With r2SCAN-D4/SMD//B3LYP-D4 with no outer waters and a literature proton hydration energy, we obtain for the aqueous half-reaction [Ir(NH3)2(H2O)4]⁴⁺ + e⁻ ⇌ [Ir(NH3)2(H2O)4]³⁺ (remark: the same calculation in ωB97M-V/SMD missed its lab check; the method's mean absolute error on like measurements is 0.26 V) a standard reduction potential vs. SHE of 2.66 V. With RPBE, we obtain for Co substituting for Si at the Σ5 (310)[001] symmetric tilt grain boundary in fluorite CoSi2 (1 antisite/0.89 nm²) (remark: not checked against measurements; the host has moments that may be an artifact; the fracture surfaces are metastable) a segregation energy at the free surface minus that at the interface per antisite atom (both negative if bound), for the most stable site on either fracture surface of -0.66 eV. With ωB97X-D3(BJ), we obtain for gaseous CF3NF2⁺ (doublet, cation of: pentafluoromethylamine) a C Hirshfeld spin population of 0.04 and a N Hirshfeld spin population of 0.63. With r2SCAN + dilute-defect thermodynamics with r2SCAN vibrations, we obtain for a V_Si center in OsSi in #221 (remark: this method missed its lab check on diffusion in compounds; uses lower magnetic states in which it wasn't relaxed) a lg c_d at thermal equilibrium, 400 °C, stoichiometric material, c_d per lattice site of -6.5, a log10 c_eq (per lattice site) at 400 °C, Os-rich by 0.2 at.% of -2.4 and a log10 c_eq (per lattice site) at 400 °C, Si-rich by 0.2 at.% of -10.6.